Computed values

Q: What does r2SCAN+rVV10 give for the etch step (*O)SiCl3 + HCl(g) → *OH + SiCl4(g) (HCl breaking the last Si-O back bond; once the site has reacted with 2 HCl) on (101) face of low cristobalite (SiO2) bearing 4.9 Cl atoms per nm² (1.63 nm² cell)?
A: The change in zero-point energy from the adsorbed reactant to the transition state is 0.00 eV, the ZPE correction to the transition-state energy relative to the separated reactants is 0.03 eV, the ΔZPE for reactant adsorption is 0.03 eV and the ΔE_ZPE (separated reactants → separated products) is 0.11 eV.